Simulation summary

When a mercury-for-indium substitution (site 1 of 5) in Ca₃In₁₂Sn (space group P4/mmm, #123) (1/24 substitution) is calculated with HSE06 hybrid DFT, the DOS near EF (about ±0.4 eV) is 0.418 states/eV per atom.
When Mg2Y3Al (space group P-3m1) is calculated with DFT (PBEsol), the DOS near EF (about ±0.4 eV) is 0.871 states/eV per atom.
We ran DFT (PBEsol) on Ni5Si (space group P-62m) and found that its DOS near EF (about ±0.4 eV) is 1.325 states/eV per atom.
When a neutral magnesium monovacancy (site 2 of 2) in Mg₂YSi₂ (space group P4/mmm, #123) (cell size N_atoms = 30) is calculated with r2SCAN meta-GGA, the DOS near EF (about ±0.4 eV) is 0.301 states/eV per atom.
When Nb₃MoN₄ (space group Amm2, #38) is calculated with AM05, the DOS near EF (about ±0.4 eV) is 0.300 states/eV per atom.
We ran N12 on a neutral carbon-on-silicon antisite (site 2 of 3) in NbWSi₃C₅ (space group P3m1, #156) (cell size N_atoms = 40) and found that its DOS near EF (about ±0.4 eV) is 0.322 states/eV per atom.
When PdBiAs (space group P2₁3, #198) is calculated with HSE06 hybrid DFT, the DOS near EF (about ±0.4 eV) is 0.329 states/eV per atom.
When a neutral cobalt monovacancy in CoPtZn₂ (space group P4/mmm, #123) (cell size N_atoms = 32) is calculated with r2SCAN meta-GGA, the DOS near EF (about ±0.4 eV) is 0.346 states/eV per atom, the electron spin polarization in an energy window around EF is -23.10 %, the total spin moment ms of the cell is 10.21 μ_B and the maximum spin magnetic moment on a single atom is 1.706 μ_B.
We ran DFT-LDA on a bismuth-for-tellurium substitution (next to 4 Ag and 2 Sb) in Ag₃SbTe₄ (space group C2/m, #12) (1/12 substitution) and found that its DOS near EF (about ±0.4 eV) is 0.435 states/eV per atom.
When a neutral magnesium monovacancy in Ca₄Mg (space group Cc, #9) (cell size N_atoms = 30) is calculated with HSE06 hybrid DFT, the DOS near EF (about ±0.4 eV) is 0.876 states/eV per atom.
When a germanium-for-nickel substitution in delta-Al₃Ni₂ (1/12 substitution) is calculated with r2SCAN meta-GGA, the DOS near EF (about ±0.4 eV) is 0.210 states/eV per atom.
When PtCu₃ (space group I4/mmm, #139) is calculated with HSE12s, the DOS near EF (about ±0.4 eV) is 0.225 states/eV per atom.
When a bismuth-for-niobium substitution (site 1 of 2) in HfZrNb₂N₄ (space group P3m1, #156) (1/8 substitution) is calculated with mBEEF, the DOS near EF (about ±0.4 eV) is 0.260 states/eV per atom.
When Hf₃Zr₄N₇ (space group C2/m, #12) is calculated with HSE12, the DOS near EF (about ±0.4 eV) is 0.264 states/eV per atom.
We ran r2SCAN meta-GGA on ScCu₄ZnAl₂ (space group P4/mmm, #123) and found that its DOS near EF (about ±0.4 eV) is 0.359 states/eV per atom.
We ran DFT-LDA on S substituting for Se (site 1 of 4) in VSe2 (space group P-6m2) (1 in 24) and found that its DOS near EF (about ±0.4 eV) is 0.524 states/eV per atom, its electron spin polarization in an energy window around EF is -25.70 %, its total spin moment ms of the cell is 9.788 μ_B and its maximum spin magnetic moment on a single atom is 1.036 μ_B.